Formula & Space group & Theory & Remark & Result \\
\hline
In$_{3}$Sc$_{4}$N$_{7}$ & Immm, orthorhombic & r2SCAN & without LO-TO splitting & highest phonon wavenumber at q = 0 (without LO–TO splitting) 640 cm^-1 \\
CdSnSeTe & P6$_{3}$mc, hexagonal & rVV10 & - & calculated min. direct gap 0.520 eV \\